Computed values

When Sr2Pb2Cu3CmO8 [No. 10] is calculated with r2SCAN+U, the theoretical least direct gap is 0.92 eV and the theoretical band gap with spin-orbit coupling is 0.52 eV.

We ran r2SCAN+rVV10 on ZnLaNaTe3 [No. 63] and found that its theoretical least direct gap is 1.82 eV and its theoretical band gap with spin-orbit coupling is 1.63 eV.

We ran HSE on Nb2CaN4 [No. 63] and found that its theoretical least direct gap is 1.55 eV and its theoretical band gap with spin-orbit coupling is 1.02 eV.

When Ni3Se4O10Cl2 [No. 12] is calculated with HSE, the theoretical least direct gap is 4.75 eV.